Computed values

Crystal; Symmetry; Case; Method; Remark; Result
ferroelectric lithium niobate; R3c, no. 161; substitutional Ti impurity at the Li site; DFT-HSE06; further charges may be stable; "ZPL position for hole capture by a center of charge +2 3.77 eV; E_rel (h⁺ capture at q = +2) 1.11 eV; mean phonon energy ħω for hole capture at q = +2 78 meV; lower bound on the HR factor for hole capture at charge +2 14.2; classical activation energy for non-radiative capture of a hole by the defect with charge +2 1.59 eV; emission peak energy for radiative hole capture in charge state +2 2.66 eV"
ordered Mg₀.₅Cd₀.₅SiP₂(110) surface; I4̄, no. 82; outermost layer P, subsurface CdSi, from the bulk band edges; DFT-HSE06; -; CBM depth below vacuum 3.92 eV